Compound  Symmetry  System  Theory  ⁷⁵As NQCC [MHz]  Local spin population from Voronoi analysis [electrons]
zinc-blende gallium monoarsenide  #216  Ti_{Ga}, charge 0, spin 1/2, about D2d symmetry, nucleus: As with 4 Ga at 2.45 to 2.46 Å, 6.18 Å from the atom with the most spin, mean of 4 alike  r²SCAN on HSE06 geometries  2.53  -0.003